First-principles data

Crystal  Case  Functional  Remark  Initial-state Ga 1s core-level binding energy shift relative to the Ga average in the defect-free film [eV]  Ga 1s binding energy shift without final-state effects, relative to the same atom in the absence of the defect [eV]
InGaZnO4 in the amorphous state  Ga atom (with a share of the trapped electrons; neighbours O at 1.92, 1.93, 1.95 and 2.02 Å; nearest metal Zn at 3.07 Å; 1.85 Å from the defect) at an O vacancy (charge 0; the missing O was bonded to 3 In and 1 Ga; nearest metals Ga at 1.8 Å, In at 2.0 Å, In at 2.3 Å, In at 2.6 Å and Ga at 3.6 Å)  DFT-r2SCAN  not checked against measurements; a learned potential made the glass; it may ionize in a larger cell; with the core hole its sign may differ  0.56  0.25
non-crystalline In–Ga–Zn oxide with [In]:[Ga]:[Zn] = 1:2:1  Ga atom (neighbours O at 1.85, 1.92, 1.93 and 2.03 Å; H at 1.67 Å; nearest metal Zn at 2.84 Å; 1.67 Å from the defect) at interstitial H (charge -1; as H on metal; nearest metals Ga at 1.7 Å, Zn at 1.7 Å, Ga at 2.5 Å, Zn at 2.7 Å and Ga at 3.0 Å)  DFT-r2SCAN  not checked against measurements; a learned potential made the glass; usually not the lowest form at this charge; includes a lasting rearrangement of the glass; without the cell's charged background, about 0.2 eV higher per unit of positive charge; with the core hole its sign may differ  0.36  0.29
amorphous Ga2O3  Ga atom (bonded to 4 O; 2.44 Å from the defect) at interstitial H (charge +1; as a hydroxyl; nearest metals Ga at 2.3 Å, Ga at 2.4 Å, Ga at 2.4 Å, Ga at 2.8 Å and Ga at 3.0 Å)  DFT-r2SCAN  not checked against measurements; a learned potential made the glass; without the cell's charged background, about 0.2 eV higher per unit of positive charge; with the core hole its sign may differ  -0.21  0.27
amorphous In-Ga-Zn oxide (In:Ga:Zn = 2:1:2)  Ga atom (bonded to 4 O; 3.41 Å from the defect) at an O vacancy holding one H (charge +1; as H on metal; the missing O was bonded to 3 In and 1 Ga; nearest metals Ga at 1.9 Å, In at 2.2 Å, In at 2.4 Å, In at 2.5 Å and Ga at 3.4 Å)  DFT-r2SCAN  not checked against measurements; a learned potential made the glass; without the cell's charged background, about 0.2 eV higher per unit of positive charge; with the core hole its sign may differ  0.16  0.09
non-crystalline In–Ga–Zn oxide with [In]:[Ga]:[Zn] = 1:1:2  Ga atom (bonded to 4 O; 3.84 Å from the defect) at an O vacancy holding one H (charge -1; as H on metal; the missing O was bonded to 1 Ga and 2 Zn; nearest metals Zn at 1.6 Å, Zn at 1.9 Å, Ga at 2.0 Å, Zn at 2.9 Å and Ga at 3.3 Å)  DFT-r2SCAN  not checked against measurements; a learned potential made the glass; it may ionize in a larger cell; metals trap two of the electrons, and in HSE06 such forms are almost never as stable as charge +1; without the cell's charged background, about 0.2 eV higher per unit of positive charge; with the core hole its sign may differ  0.45  0.10
amorphous GaZnO_x (Ga/Zn = 1/1)  Ga atom (neighbours O at 1.80, 1.82, 1.83 and 1.88 Å; nearest metal Ga at 2.90 Å; 2.25 Å from the defect) at interstitial H (charge +1; as a hydroxyl; nearest metals Ga at 2.2 Å, Zn at 2.4 Å, Zn at 2.5 Å, Zn at 2.6 Å and Ga at 2.7 Å)  DFT-r2SCAN  not checked against measurements; a learned potential made the glass; without the cell's charged background, about 0.2 eV higher per unit of positive charge; with the core hole its sign may differ  0.65  0.54